LAK on r2SCAN geometries gives heavily boron-doped silicon (Fd-3m, 3.12% of sites substituted, 1.5×10²¹ cm⁻³) (periodic array of neutral dopants, at the undoped r2SCAN lattice, no spin-orbit coupling) (remark: the same calculation in HSE06 missed its lab check) a hole optical effective mass of 0.410 m_e and a Drude plasma frequency of 2.28 eV. ωB97M-V/C-PCM//B3LYP-D4 predicts that hydrolytic Si–N scission mediated by aqueous HF in a Si(NH2)3-N(SiH3)2 cluster representing silicon nitride (3 further explicit waters, etchant at 1 mol/L, associative path) (remark: this method missed its lab check) has a Gibbs energy of the third reaction intermediate (adduct) minus the summed Gibbs energies of the individual reactants at 25 °C of -49.3 kJ/mol, a Gibbs free energy of TS4 (Si–O bond formation) relative to the separated reactants at 25 °C of 25.7 kJ/mol, a ΔG_IM4 relative to the sum of the isolated reactants (adduct, T = 25 °C) of 1.0 kJ/mol, a Gibbs free energy change from the isolated reactants to the fifth transition state, which involves 2 hydrogen transfers, at 25 °C of 11.4 kJ/mol, a Gibbs free energy of the fifth intermediate (adduct) relative to the separated reactants at 25 °C of -63.8 kJ/mol and a Gibbs energy of the sixth transition state relative to the separated reactants (2 H transfers, 25 °C) of 30.2 kJ/mol. optB88-vdW//rev-vdW-DF2 predicts that Al(CH3)3I(a) → Al(CH3)2I(a) + CH3(a) on the molybdenum (110) surface (remark: the same calculation in rev-vdW-DF2 missed its lab check; an adsorbate has partly split; a pose with a barely broken bond is lower; a reactant or product has no intact minimum; further bonds break past the saddle) has an activation energy from the adsorbed reactant of 0.43 eV. r2SCAN+rVV10 predicts that the coherent Ru/TiC(100) film-substrate system, with Ru strained to the bare substrate (remark: this method missed its lab check on wetting) has a ΔE per atom for adding monolayer 1 from unstrained bulk metal (< 0 for wetting) of 1.34 eV, an energy per atom to add ML 2, referenced to strain-free bulk metal of -0.13 eV, an energy per atom to add ML 3, referenced to strain-free bulk metal of 0.62 eV, an areal energy cost of depositing the first monolayer from the bulk metal (negative if favorable) of 2.30 J/m2 and a per-atom atomization energy of the first adsorbed monolayer, to free atoms and the bare substrate of 5.33 eV. ωB97M-V//PBE0-D3(BJ) predicts that the gas-phase reaction SnH3(CF3) → SnH3 + CF3 has a bond dissociation enthalpy at 298 K of 281.6 kJ/mol, a Gibbs free energy change of the reaction at 298 K and 1 bar of 233 kJ/mol, a Gibbs free energy change of the reaction at 500 K and 1 bar of 199 kJ/mol and a Gibbs free energy change of the reaction at 700 K and 1 bar of 167 kJ/mol. r2SCAN+rVV10 predicts that Ga-substituted wurtzite Al0.67Sc0.33N (8.33% cation-site substitution) ((0001) film at -2% biaxial strain, one quasi-random Al28Sc16Ga4N48 cell, single domain) (remark: not checked against measurements) has a piezoelectric modulus e33 of 1.74 C m⁻², a piezoelectric modulus e31 of -0.76 C m⁻², a piezoelectric modulus e15 of -0.40 C m⁻² and a clamped-film piezoelectric coefficient e31,f of -1.66 C m⁻². PBE0-D3(BJ)//ωB97X-D3(BJ) gives the homogeneous gas reaction in which GeCl4 and SiH3N(CH3)2 swap ligands to yield GeCl3N(CH3)2 and SiH3Cl (remark: not checked against measurements) an enthalpy change of the reaction at 298 K of -10.9 kJ/mol. r2SCAN+rVV10 predicts that perovskite-phase CaTiO3 with 1 titanium substituted for calcium and 1 calcium vacancy for every 8 formula units (lowest arrangement found, stress-free, space group Pmm2) (remark: not checked against measurements) has an effective coordination number of Ti of 5.4, a maximum displacement of titanium atoms from their ideal sites of 0.69 Å and a maximum displacement of oxygen atoms from their ideal sites of 0.74 Å. r2SCAN+rVV10 predicts that Pt_5/(2×2)-O/Ru(0001) (θ_O = 0.25 ML, O at hcp sites) (lowest flat-lying form) (remark: the slab's magnetism may be an artefact) has a shortest Pt-Pt distance in the cluster of 2.56 Å, a min. distance to a surface ruthenium atom of 2.54 Å, a sum of the Bader charges of the cluster atoms of -0.96 e, a cluster-projected net spin moment, Hirshfeld scheme of 0.0 μ_B and an adhesion energy relative to the free cluster frozen in its supported geometry (positive = bound) of 14.31 eV. PBEsol + Boltzmann transport with a constant mean free path gives TiReSi (#189) (r2SCAN structure) (remark: not checked against measurements) a transverse Lorentz-force magnetoresistance Δρ/ρ (mean over three axes, B × MFP = 100 T nm) of 1.0 %, a transverse Lorentz-force magnetoresistance Δρ/ρ (mean over three axes, B × MFP = 1000 T nm) of 38 %, an orbital LMR at B × MFP = 100 T nm (mean of three axes) of 0.65 % and an orbital LMR at B × MFP = 1000 T nm (mean of three axes) of 16 %. PBEsol on r2SCAN+rVV10 geometries predicts that an orthorhombic (Pca2_1) Hf0.5Zr0.5O2(001) ferroelectric capacitor with Mo(110) electrodes at zero bias (8 cation planes thick, ordered alloy, bcc Mo strained to fit the film, abrupt single-domain model, polarization counted from cubic fluorite, with 1/2 O removed for each outermost cation at its top interface, at the bottom electrode) (remark: the same calculation in r2SCAN+rVV10 missed its lab check; includes any change in the interface's bonding) has a change in the interfacial barrier E_C − E_F on ferroelectric switching (P away from minus toward the electrode) of 0.13 eV. DFT-r2SCAN predicts that ScAlGe (Cmcm) (r2SCAN structure, axes a < c < b) has a resistivity–mean free path product for transport along a, constant-λ approximation of 14.1 ×10⁻¹⁶ Ω m², a ρλ along the b axis at constant λ of 25.1 ×10⁻¹⁶ Ω m², a c-axis ρ₀λ figure of merit in the constant-mean-free-path approximation of 23.3 ×10⁻¹⁶ Ω m² and a resistivity times electron mean free path (same λ for all states, from the directional mean of the conductivity) of 19.5 ×10⁻¹⁶ Ω m². r2SCAN+rVV10 predicts that monoclinic (P21/c) Hf0.5Zr0.5O2 with Sr on 6.25% of the cation sites and compensating vacancies on 3.12% of the O sites (clamped to the polar phase's (111) plane at +2% biaxial strain, in its own lowest orientation, one quasi-random Hf15Zr15Sr2O62 cell) has a crystallographic density of 7.938 g/cm3 and an effective polar vibrational mode frequency of 329 cm-1. rev-vdW-DF2 predicts that adsorbed SiF(CH3)3 on Ir(111) has a ΔE_ZPE,ads of -0.03 eV, a net charge of the adsorbed species by Bader analysis of -0.01 e, a work function shift on adsorption at 1 adsorbate per 1.03 nm² of 0.27 eV and a wavenumber of the stiffest harmonic adsorbate mode of 3022 cm-1. HSE06 on r2SCAN geometries predicts that an Cu atom inserted into amorphous Ga2O3 (Fermi level at mid-gap) (remark: not checked against measurements; a learned potential made the glass) has a ground-state charge state of 2 e. ωB97M-V without VV10//ωB97X-D3(BJ) predicts that gaseous GeCl3(OSiH3) (name: trichloro(siloxy)germane) (remark: not checked against measurements) has an orientationally averaged static electronic polarizability of 14.5 Å^3. DFT-r2SCAN predicts that an In atom (bonded to 5 O; 2.00 Å from the defect) at an O vacancy (charge +2; the missing O was bonded to 1 In and 3 Zn; nearest metals In at 2.0 Å, Zn at 2.4 Å, Zn at 2.4 Å, Zn at 2.5 Å and Zn at 3.1 Å) in amorphous oxide with a metal composition of In:Ga:Zn = 1:1:4 (remark: not checked against measurements; a learned potential made the glass; without the cell's charged background, about 0.2 eV higher per unit of positive charge; with the core hole its sign may differ) has an initial-state In 1s binding energy relative to the average for indium in the defect-free film of 0.16 eV and an initial-state ΔBE(In 1s) vs. the same atom without the defect of 0.52 eV. HSE06 on r2SCAN geometries gives an O atom (bonded to 3 Ga; 2.71 Å from the defect) at an O vacancy holding one H (charge -1; as H on metal; the missing O was bonded to 4 Ga; nearest metals Ga at 1.7 Å, Ga at 2.0 Å, Ga at 2.2 Å, Ga at 2.2 Å and Ga at 3.3 Å) in amorphous In-Ga mixed oxide with a molar In-to-Ga ratio of 1:2 (remark: such values missed their lab check; a learned potential made the glass; it may ionize in a larger cell; metals trap two of the electrons, and in HSE06 such forms are almost never as stable as charge +1) a NQCC C_Q for ¹⁷O of 6.75 MHz. scalar-relativistic CCSD(T) predicts that an isolated pair of neutral Na and Bi atoms (lowest electronic state found, relative to the separate atoms) (remark: not checked against measurements; lacks spin-orbit coupling, which matters here) has a pair interaction energy at an interatomic distance of 0.9 Å of 191.9 eV, a pair interaction energy at an interatomic distance of 1 Å of 122.7 eV, a pair interaction energy at an interatomic distance of 1.1 Å of 79.16 eV, a pair interaction energy at an interatomic distance of 1.2 Å of 52.00 eV, a pair interaction energy at an interatomic distance of 1.3 Å of 34.86 eV and a pair interaction energy at an interatomic distance of 1.4 Å of 23.87 eV. B2GP-PLYP-D3(BJ)//ωB97X-D3(BJ) predicts that gaseous InOBr (name: bromooxoindium) (remark: not checked against measurements) has an ionization energy without geometry relaxation of 9.67 eV, an AIE (cation rearranges) of 8.83 eV, a vertical EA of 1.05 eV, an adiabatic electron affinity of 1.77 eV and an anion vertical electron detachment energy (VEDE) of 3.18 eV. rev-vdW-DF2//r2SCAN+rVV10 predicts that the reaction MoCl5 → MoCl4* + Cl* at a full inhibitor layer of trimethoxy(propyl)silane (bound by Si(nPr)(OMe)3 → SiC5H13O2* + CH2O* + ½ H2; 2.0 per nm²) on bare W(110) slab (1.48 nm² cell) (remark: not checked against measurements; the reference layer relaxed to a lower form) has a reaction energy from the separated reactants to the adsorbed products of -1.90 eV. scalar-relativistic r2SCAN gives the Rb–Re pair (neutral atoms, isolated) (lowest electronic state found, head-on collision, by centre-of-mass energy) (remark: not checked against measurements) a distance of closest approach r_0 at E = 300 eV of 0.941 Å, a distance of closest approach r_0 at E = 1000 eV of 0.694 Å and a distance of closest approach r_0 at E = 3000 eV of 0.512 Å. r2SCAN+rVV10//rev-vdW-DF2 predicts that adsorbed C6H6 on Co(0001) (remark: the same calculation in rev-vdW-DF2 missed its lab check) has an E_ads (negative if bound) of -1.61 eV and a formation energy referenced to gas-phase CH4 and H2 of 5.66 eV. r2SCAN+rVV10 gives the band of the C-C stretch of CH bonded to two C (mixed with the C-C stretch of CH bonded to two C and Cu; the 2nd highest in wavenumber of 3 such; one mode per cell) at the reacting site after the step aniline → NHPh* + H* (aniline dissociates at a bond to H) on Cu(111) (clean) (0.9 nm² cell) (remark: not checked against measurements; the product may have lower forms) an IR intensity per cell with the field normal to the surface of 0.1 km/mol. DFT-r2SCAN gives vacancy-mediated Li diffusion in CoSi2 (#225) (on Si's site, paired with a vacancy of Si) (remark: not checked against measurements) a solute–vacancy binding enthalpy at 0 K (positive when the pair is bound) of 0.13 eV. r2SCAN-D4//rev-vdW-DF2 predicts that solid Co(C13H14) (C13H14 has SMILES c1c[cH-]c(CCCc2ccc[cH-]2)c1) (molecular crystal, space group Pc, 2 formula units per primitive cell) (remark: the same calculation in rev-vdW-DF2 missed its lab check on differences between like compounds) has a sublimation energy excluding zero-point and thermal contributions of 94.2 kJ/mol, a molar enthalpy of sublimation at T = 298 K, taken as the electronic sublimation energy minus 2RT of 89.2 kJ/mol and a DFT-D4 dispersion term in the electronic sublimation energy of 58.8 kJ/mol. DFT-r2SCAN gives heavily doped Ge (Fd-3m) with Pb substituting for 1.56% of the host atoms (6.8×10²⁰ cm⁻³) (periodic array of neutral dopants, at the undoped r2SCAN lattice) a direction-averaged linear strain of the lattice at zero stress of 0.348 % and a dopant lattice expansion coefficient β = (Δa/a)/N of 5.09 Å^3. DFT-HSE06 predicts that the molecular O2 interstitial defect in low-density a-InGaZnO4 (5.53 g/cc) (at a site beside a void where it rests at charge 0 as a triplet O2 molecule, with O bonded to no metal, and O bonded to no metal) (remark: a learned potential made the glass; not checked against measurements, and a related check on crystals missed; one site in one model; includes a lasting rearrangement of the glass) has a (0/-2) defect level below the bottom of the conduction band of 0.47 eV and a (-1/-2) defect level below the bottom of the conduction band of 0.44 eV. ωB97M-V//ωB97X-D3(BJ) gives gas-phase elimination of an atomic hydrogen anion from WH2F3⁻ to leave WHF3 (remark: not checked against measurements; a ground state's spin is unsure; spin-contaminated) a D(0 K) of 3.58 eV. rev-vdW-DF2 predicts that the N-terminated (10-11) surface of ε-phase TaN with a layer of adsorbed F atoms (1.12 nm² cell) (remark: not checked against measurements; the surface itself rearranges; may be far too high, as forms that rebuild the surface were set aside) has an adsorbate formation energy averaged over the layer, 17.9 nm⁻², with the chemical potential set by F2(g) of -3.83 eV. PBEsol (partly with r2SCAN force constants) + T-matrix and Boltzmann transport gives an interstitial Cu atom in beta-Ga2O3 (#12) (charge +1, no free-carrier scattering, 1e20 defects/cm³) (remark: the same calculation in r2SCAN missed its lab check on dopants that give free carriers; the defect's scattering is probably a little low) a mode-averaged phonon-defect scattering rate at 1.5 THz with only the interatomic force constants (IFCs) perturbed of 1.6 ns⁻¹, a mode-averaged phonon-defect scattering rate at 2 THz with only the interatomic force constants (IFCs) perturbed of 6.3 ns⁻¹, a mode-averaged phonon-defect scattering rate at 3 THz with only the interatomic force constants (IFCs) perturbed of 59 ns⁻¹, a mode-averaged phonon-defect scattering rate at 4 THz with only the interatomic force constants (IFCs) perturbed of 67 ns⁻¹ and a mode-averaged phonon-defect scattering rate at 6 THz with only the interatomic force constants (IFCs) perturbed of 83 ns⁻¹. vdW-DF2 gives OH adsorbed on the clean Ta(110) surface (coverage 0.81 per nm², intact) (remark: the same calculation in r2SCAN+rVV10 missed its lab check; at best metastable, as a reacted form is lower in r2SCAN+rVV10) an adsorption energy E_ads (negative = exothermic) of -4.72 eV.